First-principles data

YRu6As4 (P-6m2, No. 187), Pb_{As} (9-fold site), 1 in 12 / PET-MAD-S 1.6 (machine-learned potential) / substitutional energy 3.27 eV
Hf3Cu (P4/mmm, No. 123), (1 1 0) slab, 11.0 Å film / rev-vdW-DF2 / N(E) within ~0.2 eV of EF 1.216 states/eV per atom
NiHfAs2 (P4/nmm, No. 129) / PET-OMat-S (machine-learned potential) / single-crystal elastic constant C44 63.66 GPa / Hill-averaged Poisson ratio 0.351 / polycrystalline longitudinal sound velocity 4.345 km/s / polycrystalline transverse sound velocity 2.080 km/s / Debye characteristic temperature from elastic data 274.9 K
LaNiO6At (P312, No. 149), Ar_{i}⁰, 27-atom cell, from the pure elements / r2SCAN+rVV10 / defect formation energy 2.97 eV
SrPd4Bi2 (I4/mcm, No. 140), H_{i}⁰, 28-atom cell / r2SCAN meta-GGA / N(E) within ~0.4 eV of EF 0.451 states/eV per atom
Al4As3Sb (Cm, No. 8), Si_{As} (site 3 of 4), 1 in 12 / MACE-MPA-0 (machine-learned potential) / substitutional energy 1.55 eV
Ba2CaPd3O6 (Fmmm, No. 69), Bi_{Pd} (site 2 of 2), 1 in 6 / GW (G0W0@r2SCAN) (remark: doubtful) / theoretical largest eigenvalue gap in the neighborhood of the Fermi level 0.848 eV
BaMg2AuSi (I4mm, No. 107), (1 0 0) slab, 9.1 Å film / GGA-PBEsol / surface energy 0.93 J/m2